Calculated properties

DD-r2SCANH gives Ca2MgO3 in P-3m1 a theoretical maximum gap around the Fermi energy of 7.223 eV and a theoretical energy of the lowest unoccupied state relative to the highest occupied state of 7.223 eV.
DFT (LDA) gives ordered Ga0.5Al0.5P0.75As0.25 in P3m1 a theoretical maximum gap around the Fermi energy of 1.307 eV and a theoretical energy of the lowest unoccupied state relative to the highest occupied state of 1.307 eV.
r2SCANh predicts that In substituting for Mg in Mg2SiO4 in Fd-3m (1 in 16) has a theoretical maximum gap around the Fermi energy of 4.355 eV, a theoretical energy of the lowest unoccupied state relative to the highest occupied state of 0.705 eV, a net μ_spin per cell of 1 μ_B and a highest spin moment of any atom of 0.233 μ_B. Measurements on undoped Mg2SiO4 (forsterite, Pnma) find an optical gap of 7.5 eV (single crystal, onset of absorption, possibly excitonic, band gap may be higher, optical transmission).
DFT-PBEsol gives a Rb substitutional on K in potassium hydrosulfide in R3m (1 out of 12) a theoretical maximum gap around the Fermi energy of 3.159 eV and a theoretical energy of the lowest unoccupied state relative to the highest occupied state of 3.159 eV.
DFT-PBEsol predicts that a neutral O interstitial in Li6PO5Br in F-43m (52-atom cell) (remark: doubtful: the run may have ended in a false, metastable or unconverged electronic or spin state) has a theoretical maximum gap around the Fermi energy of 4.864 eV and a theoretical energy of the lowest unoccupied state relative to the highest occupied state of 0.000 eV.
DD-r2SCANH gives vanadium at the Ca position in Al2CaO4 in P2_1/m (site fraction 1/4) a theoretical maximum gap around the Fermi energy of 6.373 eV, a theoretical energy of the lowest unoccupied state relative to the highest occupied state of 6.373 eV, a net μ_spin per cell of 3 μ_B and a highest spin moment of any atom of 2.505 μ_B.
DFT (r2SCAN) predicts that Co3CrMg2S8 in R-3m (remark: not the ground state) has a theoretical maximum gap around the Fermi energy of 1.050 eV and a theoretical energy of the lowest unoccupied state relative to the highest occupied state of 1.050 eV.
hybrid DFT (HSE06) gives Bi substituting for Pb in Rb2CdPb in Cmcm (1 in 8) a theoretical maximum gap around the Fermi energy of 0.240 eV and a theoretical energy of the lowest unoccupied state relative to the highest occupied state of 0.000 eV.